Simulation summary

We ran DFT (r2SCAN) on the (010) surface plane of Rb2CdZn2S4 (space group C2/m) (slab thickness = 5.8 Å) and found that its VBM depth below vacuum is 3.84 eV.
We ran MVS on a sheet of In3GaTeSe3 (space group Pm) (1 layer) (remark: doubtful) and found that its VBM depth below vacuum is 6.23 eV.
When the (100) surface plane of KGeNO (space group Pca21) (slab thickness = 14.4 Å) is calculated with r2SCAN+rVV10, the VBM depth below vacuum is 5.03 eV.
When the (110) surface plane of Cs2ScAgF6 (space group Fm-3m) (slab thickness = 12.6 Å) is calculated with r2SCAN+rVV10, the VBM depth below vacuum is 6.24 eV.
When the (010) surface plane of ordered In0.8Al0.2P0.4Sb0.6 (space group Imm2) (slab thickness = 4.4 Å) is calculated with DFT (PBEsol), the VBM depth below vacuum is 4.53 eV.
We ran DFT (r2SCAN) on the (001) surface of monoclinic AlNbO4 (space group C2/m) (18.5 Å film) and found that its VBM depth below vacuum is 7.16 eV.
When the (100) surface plane of Cs2RhF4Cl2 (space group I4/mmm) (slab thickness = 3.5 Å) is calculated with DFT (PBEsol), the VBM depth below vacuum is 5.94 eV.
When the (001) surface plane of NaIn2I3 (space group Immm) (slab thickness = 21.5 Å) is calculated with TM, the VBM depth below vacuum is 4.91 eV.
We ran DFT (PBEsol) on the (100) surface of Gd2Te3 (space group Pnma) (11.9 Å film) and found that its VBM depth below vacuum is 5.70 eV.
When the (311) surface plane of Cu2O (space group Pn-3m) (slab thickness = 3.8 Å) is calculated with r2SCAN+D4, the VBM depth below vacuum is 4.96 eV. In the lab, Cu2O (Pn-3m) shows an ionisation energy of 5.4 eV.
When the (11-20) surface plane of ordered In0.2Ga0.8P (space group R3m) (slab thickness = 5.9 Å) is calculated with DFT (r2SCAN), the VBM depth below vacuum is 5.56 eV.
When the (100) surface plane of Ga3NP2 (space group I-4m2) (slab thickness = 5.5 Å) is calculated with PBEsol+D3, the VBM depth below vacuum is 4.90 eV.
We ran DFT (PBEsol) on the (11-20) surface plane of KInO2 (space group P63/mmc) (slab thickness = 8.3 Å) and found that its VBM depth below vacuum is 4.20 eV.
We ran hybrid DFT (HSE06) on the (100) surface plane of CsLi2Sb (space group Pmmn) (slab thickness = 19.1 Å) and found that its VBM depth below vacuum is 3.66 eV.
We ran r2SCAN+rVV10 on a nanosheet of GeSb2Te4 (space group Pbam) (1-layer) and found that its VBM depth below vacuum is 4.31 eV.
When the (010) surface of Bi2Se2Te (space group Immm) (8.7 Å film) is calculated with HISS+SOC, the VBM depth below vacuum is 5.74 eV.